Calculated properties

MACE-MPA-0 (machine-learned potential) predicts that the (110) surface of HfTi4C5 (I4/m) (9.8 Å film) has a surface energy of 2.81 J/m². PET-OMAD-S (machine-learned potential) predicts that a Ti4IrAu(110) slab (P4/mmm) (film thickness 6.4 Å) has a surface energy of 1.97 J/m². LDA gives a RuBiAs(010) slab (P2_1/c) (film thickness 9.7 Å) (remark: doubtful: it includes the strain energy of another functional's geometry) a surface energy of 1.11 J/m². PBEsol predicts that a TiPdZn2(110) slab (F-43m) (film thickness 8.6 Å) has a surface energy of 1.74 J/m². WC predicts that a La2ScTiO6(010) slab (P2_1/c) (film thickness 11.3 Å) (remark: doubtful: it includes the strain energy of another functional's geometry) has a surface energy of 1.24 J/m². r2SCAN gives a ReB2-type tungsten diboride(10-10) slab (P6_3/mmc) (film thickness 10.1 Å) a surface energy of 3.29 J/m². PBEsol predicts that a HfNiAl(10-10) slab (P-62m) (film thickness 17.7 Å) has a surface energy of 2.43 J/m². HISS+SOC gives a LaPtAuSi2(100) slab (P4/nmm) (film thickness 10.8 Å) (remark: doubtful: it includes the strain energy of another functional's geometry) a surface energy of 1.50 J/m². PBEsol+D3(BJ) predicts that a MgZnTe2(010) slab (Pna2_1) (film thickness 4.4 Å) has a surface energy of 0.53 J/m². r2SCAN+SOC predicts that the (11-20) surface of MoN2 (P-6m2) (11.5 Å film) has a surface energy of 3.27 J/m². PBEsol predicts that a Cs2PbCl2At2(100) slab (I4/mmm) (film thickness 14.1 Å) has a surface energy of 0.13 J/m². mBEEF predicts that a PtSeTe(010) slab (C2/m) (film thickness 8.0 Å) (remark: doubtful: it includes the strain energy of another functional's geometry) has a surface energy of 0.81 J/m². PET-OMat-S (machine-learned potential) gives a Rh2Au3Zn4(0001) slab (P-3m1) (film thickness 8.2 Å) a surface energy of 0.92 J/m². LDA gives a SrH4N2(110) slab (I4_1/amd) (film thickness 5.8 Å) (remark: doubtful: it includes the strain energy of another functional's geometry) a surface energy of 0.49 J/m². r2SCAN gives an Y2FeNiGe4(010) slab (Amm2) (film thickness 8.2 Å) (remark: doubtful: the cells may differ in a second way, such as a distortion that only some of them made, so their differences needn't come from the stated change) a surface energy of 1.33 J/m². SevenNet-0 (machine-learned potential) gives the (100) surface of Hf4VGa3 (I4/mcm) (10.4 Å film) a surface energy of 1.80 J/m². HISS gives a Cu7GaAl4(001) slab (P-1) (film thickness 12.6 Å) (remark: doubtful: it includes the strain energy of another functional's geometry) a surface energy of 1.11 J/m². PBEsol predicts that a V5Ir(100) slab (Cmmm) (film thickness 6.4 Å) has a surface energy of 3.02 J/m². PBEsol gives a CoNi2Cu(110) slab (P4/mmm) (film thickness 7.0 Å) a surface energy of 2.55 J/m². PET-OMAD-S (machine-learned potential) gives a Cs2AuCuSe2(010) slab (C2/m) (film thickness 10.8 Å) a surface energy of 0.22 J/m². r2SCAN gives a HfIrCoIn(110) slab (F-43m) (film thickness 9.0 Å) (remark: doubtful: it includes the strain energy of another functional's geometry) a surface energy of 1.92 J/m². optPBE-vdW gives the (110) surface of ScAgZnAl (F-43m) (4.5 Å film) (remark: doubtful: it includes the strain energy of another functional's geometry) a surface energy of 1.16 J/m². PET-MAD-S 1.6 (machine-learned potential) predicts that a ScAsTe(100) slab (P4/nmm) (film thickness 7.8 Å) has a surface energy of 0.69 J/m². PET-MAD-S 1.6 (machine-learned potential) predicts that a TaMo8(110) slab (I4/mmm) (film thickness 20.0 Å) has a surface energy of 2.97 J/m².